{"compound": "LaMoN3", "space_group": "P2_1/m", "method": "PET-OMAD-S (machine-learned potential)", "cell volume per atom [Å³ per atom]": 16.9}
{"compound": "Zr5Te4", "space_group": "I4/m", "system": "B replacing Te (B_Te), 1 in every 12 substituted", "method": "r2SCAN+SOC", "density of electronic states g(E) within roughly 0.4 eV on either side of the Fermi level [states/eV per atom]": 0.679}
{"compound": "Fe4NiAl5 (110)", "space_group": "P4/mmm", "system": "film 8.1 angstroms in thickness", "method": "BEEF-vdW", "net magnetic moment μ [μ_B/atom]": 0.51}
{"compound": "LiCu2Si (110)", "space_group": "Fm-3m", "system": "film 8.0 angstroms in thickness", "method": "r2SCAN", "density of electronic states g(E) within roughly 0.2 eV on either side of the Fermi level [states/eV per atom]": 0.305}
{"compound": "Au2AgAl (110)", "space_group": "P4/mmm", "system": "film 4.4 angstroms in thickness", "method": "r2SCAN", "density of electronic states g(E) within roughly 0.2 eV on either side of the Fermi level [states/eV per atom]": 0.486}
{"compound": "Ru2PtNiAl4 (110)", "space_group": "P4/mmm", "system": "film 10.6 angstroms in thickness", "method": "HSE06", "remark": "doubtful: it includes the strain energy of another functional's geometry", "γ_surf [J m⁻²]": 2.10}
{"compound": "ZrNi3Zn2", "space_group": "P-3m1", "method": "r2SCAN+rVV10", "formation energy from the elements [eV per atom]": -0.32}
{"compound": "Ga7PAs5Sb", "space_group": "P1", "system": "Si replacing Ga (Si_Ga) (site 3 of 7), 1 in every 14 substituted", "method": "r2SCAN", "theoretical largest energy gap near the Fermi level [eV]": 0.750, "theoretical gap between the highest occupied and lowest unoccupied levels [eV]": 0.000}